First-principles data

Calculations on a nearest-neighbor $\mathrm{La_{Zr}}$–$\mathrm{Y_{Hf}}$ pair in HfZrO$_{4}$ (Pc) (polar orthorhombic phase, Hf and Zr in alternate (001) planes, charge -1, spin 1/2, about C1 symmetry, nucleus: Hf with 7 O at 2.01 to 2.34 Å, 2.06 Å from the atom with the most spin) with DD-PBE0 on HSE06 geometries (remark: this charge is never the stable one; the isotropic part lacks core polarization) yield an isotropic hyperfine coupling constant of ¹⁷⁷Hf of -23.4 MHz and a dipolar ¹⁷⁷Hf hyperfine coupling constant T (A∥ = a$_{iso}$ + 2T) of -0.99 MHz. Calculations on a nearest-neighbor $\mathrm{Y_{Hf}}$–$\mathrm{Li_{i}}$ pair in monoclinic HfO$_{2}$ (P2$_{1}$/c) (charge +1, spin 1/2, about C1 symmetry, nucleus: Hf with 7 O at 2.04 to 2.20 Å, 2.1 Å from the atom with the most spin) with DD-PBE0 on HSE06 geometries (remark: a lower, rearranged state exists; the isotropic part lacks core polarization) yield an isotropic hyperfine coupling constant of ¹⁷⁷Hf of -20.2 MHz and a dipolar ¹⁷⁷Hf hyperfine coupling constant T (A∥ = a$_{iso}$ + 2T) of -0.72 MHz.